MACE-MPA-0 (machine-learned potential) gives Sc₂InGaS₆ [P6̄m2] (remark: without LO-TO splitting) a highest Γ-point phonon frequency of 384 cm-1.